Computed values

Formula & System & Functional & Remark & ΔEB(Zn 1s, initial state) with respect to the pristine-film Zn average [eV] & Initial-state contribution to the Zn 1s binding energy shift, referenced to the same atom with no defect present [eV] \\
\hline
amorphous indium gallium zinc oxide with an atomic ratio of In:Ga:Zn = 3:1:2 & Zn atom (bonded to 4 O; 2.54 Å from the defect) at an O vacancy (charge +2; the missing O was bonded to 2 In and 2 Zn; nearest metals Zn at 2.1 Å, In at 2.4 Å, In at 2.5 Å, Zn at 2.5 Å and In at 3.2 Å) & r²SCAN & not checked against measurements; a learned potential made the glass; without the cell's charged background, about 0.2 eV higher per unit of positive charge; with the core hole its sign may differ & 0.57 & 0.34 \\
amorphous InGaZnO4 cooled from the melt at 270 K/ps & Zn atom (bonded to 4 O; 3.78 Å from the defect) at an O vacancy holding one H (charge +1; as H on metal; the missing O was bonded to 1 In and 2 Zn; nearest metals Zn at 1.8 Å, In at 2.2 Å, Zn at 2.3 Å, In at 2.8 Å and Ga at 3.1 Å) & r²SCAN & not checked against measurements; a learned potential made the glass; includes a lasting rearrangement of the glass; without the cell's charged background, about 0.2 eV higher per unit of positive charge; with the core hole its sign may differ & 0.26 & -0.23 \\